Computed values

| compound | symmetry | system | method | remark | E$_{form}$ [eV/atom] |
|---|---|---|---|---|---|
| monoclinic hafnium zirconium sulfide HfZrS$_4$ | P2/m | two-dimensional crystal, 1 layer | DFT-LDA | doubtful: it includes the strain energy of another functional's geometry | -1.64 |
| orthorhombic zirconium vanadium phosphide ZrVP | Pnma | - | DFT (PBEsol) | - | -1.21 |
| SnSiGe2O8 | Pmmm | - | DFT-LDA | doubtful: it includes the strain energy of another functional's geometry | -2.17 |
| rhombohedral Be$_3$HgS$_2$Se$_2$ | R3m | - | PET-OMAD-S (machine-learned potential) | - | -0.68 |
| tetragonal Fe$_2$AsI | P4mm | - | PBE+D3(BJ) | - | 0.02 |
| tetragonal cadmium lead oxide Cd$_2$PbO$_4$ | I4/mmm | - | DFT (PBEsol) | doubtful: it includes the strain energy of another functional's geometry | -0.64 |
| AgInSn | P3m1 | - | DFT (r2SCAN) | - | 0.09 |
| Al2Cl3F3 | Fmmm | - | DFT (PBEsol) | - | -2.36 |